Calculated properties

Li2BrI in I-42d, (110) surface, 8.6 Å film / LDA (remark: doubtful: it includes the strain energy of another functional's geometry) / surface formation energy: 0.22 J/m²
PbSn4Se5 in C2/m, no. 12 / r2SCAN / unit-cell edge length a: 14.19 angstrom / cell parameter along the b axis: 4.277 angstrom / c-axis lattice parameter: 10.48 angstrom / mass per unit volume: 6.459 g/cm^3 / average nearest-neighbor distance ⟨dNN⟩: 3.001 angstrom / β (conventional cell): 119.5 °
SrRh2As2 in P2_1/c, no. 14 / r2SCAN+D3(BJ) / electronic DOS in a window of about ±0.4 eV centered on the Fermi energy: 0.391 states/eV per atom
C15 NbCr2 in Fd-3m, Na substituting for Nb, 1 in 8 / LDA (remark: doubtful: it includes the strain energy of another functional's geometry) / ΔE_sub: 3.39 eV
AuGa5Te8 in C2, no. 5, Va_Ga[0] defect (site 4 of 4), vs. pure elements, 56 atoms/cell / SevenNet-0 (machine-learned potential) / defect formation energy: 1.34 eV
Pt3Cu2 in P4/m, (110) surface, 12.9 Å film / rev-vdW-DF2 / vacuum work function: 5.15 eV
PdNi6 in R-3m, (11-20) surface, 6.3 Å film / r2SCAN / electronic DOS in a window of about ±0.2 eV centered on the Fermi energy: 1.192 states/eV per atom / near-EF spin polarization: -76.73 % / largest local spin magnetic moment μ_spin: 0.944 Bohr magnetons
Sc3Se2S in Immm, no. 71, (001) facet, d_slab = 17.1 Å / r2SCAN / electronic DOS in a window of about ±0.2 eV centered on the Fermi energy: 0.493 states/eV per atom
Sc4TiIr5 in P4/mmm, no. 123, (110) facet, d_slab = 4.4 Å / r2SCAN / vacuum work function: 3.97 eV
rhombohedral LaAlO3 in R-3c, no. 167, Pd_Al defect, 1-in-8 replacement / r2SCAN / unit-cell edge length a: 5.428 angstrom / c-axis lattice parameter: 13.18 angstrom / ⟨d⟩ from the doped site to its 6 NNs: 2.052 angstrom / ΔV/V (per-atom volumes): 2.785 %
SnSi3CGe3 in R3m, no. 160, (11-20) facet, d_slab = 7.6 Å / HISS (remark: doubtful: this k-mesh is coarse for a metal) / EA: 4.71 eV
SrPbZn2O2S2 in P3m1 / rev-vdW-DF2 / unit-cell edge length a: 3.873 angstrom / c-axis lattice parameter: 11.93 angstrom / mass per unit volume: 5.588 g/cm^3 / average nearest-neighbor distance ⟨dNN⟩: 2.163 angstrom / average interlayer spacing: 11.93 angstrom
Li2ZnSiS4 in I-4, no. 82 / r2SCAN / computed band gap: 3.80 eV [experiment: Li2ZnSiS4 (orthorhombic): band gap 3.9 eV]
YPtNi in P31m, no. 157 / r2SCAN-L / electronic DOS in a window of about ±0.4 eV centered on the Fermi energy: 0.652 states/eV per atom
WTi2Al3 in Amm2 / r2SCAN / volume per atom: 15.6 Å^3/atom
Pt2Cu5Ge in Pbam, no. 55, Cu_Pt[0] defect, 32-atom supercell / HSE06 / electronic DOS in a window of about ±0.4 eV centered on the Fermi energy: 0.256 states/eV per atom
RuRh2Pt in I4/mmm / HISS+SOC / electronic DOS in a window of about ±0.2 eV centered on the Fermi energy: 0.759 states/eV per atom / average band velocity magnitude at EF: 5.412 10⁵ m/s
ScZr4N5 in I4/m / LDA / electronic DOS in a window of about ±0.2 eV centered on the Fermi energy: 0.281 states/eV per atom
TiF in R-3m, sheet, 4 layers / PBEsol+DMFT / largest lasting magnetic moment of any d shell in the paramagnetic regime: 0.094 Bohr magnetons / maximum short-time (τ = 0) d-shell moment: 1.554 Bohr magnetons / effective mass enhancement: 1.246
Pt8Sb in I4/mmm, no. 139, (110) facet, d_slab = 11.9 Å / r2SCAN+SOC / electronic DOS in a window of about ±0.2 eV centered on the Fermi energy: 1.058 states/eV per atom
anticotunnite Li2O, substitutional Rb on the Li site (3-fold site), substitution level 1/32 / HSE06 / ΔE_sub: 4.19 eV
Zr2TiO6 in P4_2/mnm, no. 136, (100) facet, d_slab = 9.5 Å / r2SCAN / VBM depth below vacuum: 7.82 eV
AuIn8 in I4/mmm, no. 139 / r2SCAN+SOC / electronic DOS in a window of about ±0.2 eV centered on the Fermi energy: 0.410 states/eV per atom
Fe5GaAl2 in I4/mmm, neutral Fe vacancy (next to 4 Al, 2 Fe and 2 Ga), 32-atom cell, from the pure elements / r2SCAN (remark: doubtful: it relaxed to a cell whose proportions differ from the given one's by over 8%) / defect formation energy: 0.75 eV
NiAl2O4 in Fd-3m, no. 227 / HSE06 / largest local spin magnetic moment μ_spin: 1.718 Bohr magnetons
In3AlAs3Sb in Pm, neutral Al-on-In antisite (next to 4 As), 32-atom cell, from the pure elements / r2SCAN+SOC (remark: doubtful: it includes the strain energy of another functional's geometry) / defect formation energy: -0.30 eV
CoPt9Cu2 in P4/mmm, no. 123, Va_Pt[0] defect (site 4 of 4), vs. pure elements, 48 atoms/cell / GAM (remark: doubtful: it includes the strain energy of another functional's geometry) / defect formation energy: 1.61 eV
Mn2HfWO8 in Cmmm, no. 65 / PBEsol (remark: not the ground state) / volume per atom: 11.3 Å^3/atom
HfNiSi3 in Cmmm, no. 65, (010) facet, d_slab = 10.1 Å / HSE06 / electronic DOS in a window of about ±0.2 eV centered on the Fermi energy: 0.359 states/eV per atom
Hf3Si2 in P4/mbm, no. 127, Cu_Hf defect (6-fold site), 1-in-18 replacement / LDA / electronic DOS in a window of about ±0.4 eV centered on the Fermi energy: 0.628 states/eV per atom
Zr3Ni8Al in Cm, no. 8, Va_Ni[0] defect (site 1 of 4), 36-atom supercell / r2SCAN (remark: doubtful: the result may have an error that comes from the set-up or the analysis) / mean outward relaxation of the nearest neighbours around the defect: 0.042 angstrom
Ga4Al3P3As4 in R3m, no. 160, P_i[0] defect, 42-atom supercell / r2SCAN (remark: doubtful) / total magnetic moment per cell: 0.333 Bohr magnetons / largest local spin magnetic moment μ_spin: 0.048 Bohr magnetons